DFT results

We ran PBEsol on rescaled r2SCAN geometries on an additional He atom in a-Ti37Al27C36 (single cell, highest saddle of the easiest percolating path, neighbours Ti 1.80, Al 2.16, Al 2.36 Å, no ZPE) (remark: not checked against measurements; for H in metallic glasses such barriers are mostly above the measured ones; a learned potential made the glass) and found that its activation energy of permeation (per atom, from He gas) is 2.79 eV and its activation energy of diffusion is 1.29 eV.
When an additional C atom in a-Ru70Ta30 (averaged over structural models, ZPE neglected) is calculated with PBEsol on rescaled r2SCAN geometries (remark: not checked against measurements; for H in metallic glasses such barriers are mostly above the measured ones; a learned potential made the glass), the activation energy of permeation (per atom, from diamond) is 1.03 eV and the activation energy of diffusion is 1.29 eV.
When an additional B atom in a-Ti35Al15N50 (averaged over structural models, ZPE neglected) is calculated with RPBE on rescaled r2SCAN geometries (remark: not checked against measurements; the glass itself settled at a saddle, which makes this unsure; a cell of the glass isn't fully settled; the settled glass's own saddles weren't calculated, which makes the barrier unsure; for H in metallic glasses such barriers are mostly above the measured ones; a learned potential made the glass), the activation energy of permeation (per atom, from α-rhombohedral B) is 2.36 eV.
We ran PBEsol on rescaled r2SCAN geometries on an additional He atom in a-WSi2 (in one cell, at the highest saddle of the easiest endless path, with nearby atoms W 1.81, Si 2.23, W 2.38 Å away, without zero-point energy) (remark: not checked against measurements; for H in metallic glasses such barriers are mostly above the measured ones; a learned potential made the glass) and found that its activation energy of permeation (per atom, from He gas) is 3.26 eV.
We ran PBEsol on rescaled r2SCAN geometries on an extra O atom in amorphous Ti42C17N41 (in one cell, at the highest saddle of the easiest endless path, with nearby atoms Ti 1.80, N 2.20, Ti 2.22 Å away, without zero-point energy) (remark: not checked against measurements; a cell of the glass isn't fully settled; the settled glass's own saddles weren't calculated, which makes the barrier unsure; for H in metallic glasses such barriers are mostly above the measured ones; a learned potential made the glass) and found that its activation energy of permeation (per atom, from triplet O2 gas) is -0.83 eV and its activation energy of diffusion is 2.89 eV.
When an extra Cl atom in amorphous Ru80P20 (in one cell, at the highest saddle of the easiest endless path, with nearby atoms Ru 2.25, Ru 2.27, Ru 2.29, Ru 2.37 Å away, without zero-point energy) is calculated with DFT (r2SCAN) (remark: not checked against measurements; for H in metallic glasses such barriers are mostly above the measured ones; a learned potential made the glass), the activation energy of permeation (per atom, from Cl2 gas) is 3.48 eV.